First-principles data

HSE06 ΔSCF on r2SCAN geometries predicts that a Zn atom (with a share of the trapped electrons; neighbours O at 1.90, 1.98 and 2.20 Å; nearest metal Ga at 2.51 Å; 1.75 Å from the defect) at an O vacancy (charge 0; the missing O was bonded to 1 Ga and 3 Zn; nearest metals Ga at 1.6 Å, Zn at 1.7 Å, Zn at 2.5 Å, Zn at 2.6 Å and Zn at 3.7 Å) in amorphous InGaZnO4 of low density (5.24 g/cm³) (remark: not checked against measurements; a learned potential made the glass) has a core-level Zn 2p binding-energy shift (relative to its element's mean in the defect-free film) of -0.20 eV.